First-principles data

Crystal  Space group  System  Theory  Remark  Quadrupole coupling eQVzz/h of ¹⁴N [MHz]  Net spin on the atom (in its Voronoi cell) [electrons]
beta-N4Si3  P6_3/m, #176  point defect P_Si, charge 0, spin 1/2, about C1 symmetry, nucleus: N with 1 P at 1.68 Å and 2 Si at 1.74 to 1.76 Å, 1.68 Å from the atom with the most spin  r2SCAN on HSE06 geometries  this charge is never the stable one  -2.79  0.074